With r²SCAN, we obtain for an O atom (bonded to 4 Zn; 3.62 Å from the defect) at interstitial H (charge -1; as a hydroxyl; nearest metals Zn at 2.4 Å, Zn at 2.4 Å, Zn at 2.6 Å, Zn at 2.8 Å and In at 2.9 Å) in amorphous oxide of In and Zn in the atomic ratio 1:5 (remark: such values missed their lab check; a learned potential made the glass; it may ionize in a larger cell; metals trap two of the electrons, and in HSE06 such forms are almost never as stable as charge +1) a nuclear quadrupole coupling constant C_Q of ¹⁷O of 2.27 MHz and a quadrupolar asymmetry of 0.61.

With HSE06 on r2SCAN geometries, we obtain for an O atom (bonded to 1 In and 4 Zn; 3.61 Å from the defect) at interstitial H (charge +1; as a hydroxyl; nearest metals Ga at 2.4 Å, Ga at 2.5 Å, Zn at 2.6 Å, Zn at 2.7 Å and Ga at 2.9 Å) in amorphous oxide with a metal composition of In:Ga:Zn = 1:3:6 (remark: such values missed their lab check; a learned potential made the glass) a nuclear quadrupole coupling constant C_Q of ¹⁷O of 1.26 MHz.